Computed values

compound & space group & theory & shear modulus [GPa] & Young's modulus [GPa] & Poisson ratio & density [g/cm³] & hydrostatic bulk modulus [GPa] & universal anisotropy index \\
\hline
Gd₄TiO₄Se₄ & C2/m & r²SCAN & 42.4 & 108 & 0.27 & 6.85 & 77.1 & 0.31 \\
MnRu₆Ga₅ & Cmmm & r²SCAN & 111 & 285 & 0.29 & 10.4 & 224 & 0.31 \\
TiIrCuAl & F4̄3m & r²SCAN & 63.8 & 173 & 0.35 & 9.86 & 196 & 2.4 \\
Ba2IrPtGe & P4/nmm & r²SCAN & 20.9 & 55.4 & 0.32 & 8.49 & 49.5 & 2.7 \\